Simulation summary

1. amorphous Ta79Ga21 oxide: r²SCAN+rVV10 (remark: a learned potential made the glass) dielectric constant (electronic part) 4.05, static dielectric constant κ 18.2
2. amorphous Nb68Ti32 oxide: r²SCAN+rVV10 (remark: a learned potential made the glass) dielectric constant (electronic part) 4.83, static dielectric constant κ 26.6
3. a-Ge3Te2S5: r²SCAN+rVV10 (remark: a learned potential made the glass) dielectric constant (electronic part) 6.46, static dielectric constant κ 9.63
4. amorphous B60Si40 oxide: r²SCAN+rVV10 (remark: a learned potential made the glass) dielectric constant (electronic part) 2.13, static dielectric constant κ 3.51
5. amorphous titanium lanthanum oxide (Ti0.68La0.32O1.84): r²SCAN+rVV10 (remark: a learned potential made the glass) dielectric constant (electronic part) 5.03, static dielectric constant κ 29.2
6. amorphous tantalum lanthanum hafnium oxide (Ta0.35La0.34Hf0.31O2.005): r²SCAN+rVV10 (remark: a learned potential made the glass) dielectric constant (electronic part) 4.22, static dielectric constant κ 20.7
7. amorphous La47Al28Hf25 oxide: r²SCAN+rVV10 (remark: a learned potential made the glass) dielectric constant (electronic part) 3.84, static dielectric constant κ 19.4
8. amorphous Si41C25B23H11 at 2.275 g/cm³: r²SCAN+rVV10 (remark: a learned potential made the glass) dielectric constant (electronic part) 12.6, static dielectric constant κ 16.9
9. a-Si0.458C0.153N0.389:H (28 at.% H, 2.725 g/cc): r²SCAN+rVV10 (remark: a learned potential made the glass) dielectric constant (electronic part) 4.75, static dielectric constant κ 9.45
10. amorphous boron calcium silicon aluminum oxide (B0.53Ca0.2Si0.18Al0.09O1.49): r²SCAN+rVV10 (remark: a learned potential made the glass) dielectric constant (electronic part) 2.47, static dielectric constant κ 5.97
11. a-HfSiO4: r²SCAN+rVV10 (remark: a learned potential made the glass) dielectric constant (electronic part) 3.09, static dielectric constant κ 9.43
12. amorphous tantalum hafnium germanium silicon oxide (Ta0.62Hf0.17Ge0.11Si0.1O2.31): r²SCAN+rVV10 (remark: a learned potential made the glass) dielectric constant (electronic part) 3.84, static dielectric constant κ 14.1